Computed values

According to r2SCAN+rVV10, a surface O atom (bonded to 3 Sn, and to Zn of the adsorbate; 2.1 Å below the adsorbate-free surface's top heavy atom) beside the adsorbed product of the step O-H* + O-ZnEt* → (O)2Zn* + C2H6 (earlier: ZnEt2 binds at O-H and loses Et as C2H6) on hydroxylated rutile SnO2(110) (OH_t 4.7 nm⁻², OH_br 4.7 nm⁻²) (coverage 0.78 per nm²) (remark: the product may have lower forms) has a shortest O–Sn bond of 2.08 Å, a longest O–Sn bond length of 2.19 Å and an oxygen–zinc bond distance to the adsorbate of 2.17 Å.